Simulation summary

Q: What does r2SCAN+D4 give for Cr<sub>7</sub>Ga<sub>2</sub>Te<sub>16</sub> in R-3m?
A: The E<sub>exf</sub> per unit area is 30.7 meV Å⁻² and the non-dispersion part of the exfoliation energy is 16.4 meV Å⁻².

Task: estimate the r²SCAN result for Zn<sub>9</sub>Ni<sub>3</sub>Zr in C2/m.
Answer: calculated E<sub>g</sub> 0.00 eV

Q: What does HSEsol give for In<sub>15</sub>Ba<sub>24</sub>SbP<sub>32</sub> in P1?
A: The calculated E<sub>g</sub> is 1.29 eV.

Q: What does r2SCAN+rVV10 give for Mg2HfSn2Se8 in C2/m?
A: The compression modulus is 42 GPa.

Task: estimate the GGA-PBEsol result for VTi<sub>35</sub>Hf<sub>11</sub>Si in Pm.
Answer: net magnetic moment μ 0.00 μB/atom

Q: What does r²SCAN give for the (112) face of ordered Hf<sub>0.25</sub>Zr<sub>0.75</sub>O<sub>2</sub> in I-42m?
A: The specific surface energy is 1.31 J/m².

Task: estimate the r²SCAN result for MgSi<sub>2</sub>B<sub>12</sub> in Pbcm.
Answer: net magnetic moment μ 0.00 μB/atom

Q: What does HSE06 give for W<sub>6</sub>Cu<sub>6</sub>BiBa<sub>11</sub>O<sub>36</sub> in P1?
A: The max. atomic moment is 0.78 μB and the magnetization is 0.01 T.

Task: estimate the r2SCAN+rVV10 result for InSbSe<sub>3</sub> in P321.
Answer: formation energy per atom -0.46 eV per atom

Task: estimate the HSE06 result for Ag2Te in Fd-3m.
Answer: calculated E<sub>g</sub> 0.00 eV
When Ag2Te (P21/c) is measured, the band gap is 0.01 eV.

Q: What does r2SCAN+rVV10 give for interstitial Li in MgHfSe3 in Fddd (remark: in a cell of 20 atoms)?
A: The relaxation volume of one Li interstitial is -1.0 Å³.

Task: estimate the r²SCAN result for A-site-ordered perovskite V<sub>4</sub>Cu<sub>3</sub>LaO<sub>12</sub>.
Answer: formation energy per atom -2.28 eV per atom